{"formula": "orthorhombic Ag2NbS8P2", "sg": "Pnma, #62", "case": "geometry optimized with r2SCAN", "xc": "HISS", "theoretical smallest direct gap [eV]": 3.12}
{"formula": "Bi4GeTe7", "sg": "P-3m1", "case": "on the r2SCAN+rVV10 structure", "xc": "G₀W₀@PBE", "theoretical smallest direct gap [eV]": 0.89, "expt.": "band gap = 0.21 eV (electrical resistivity)"}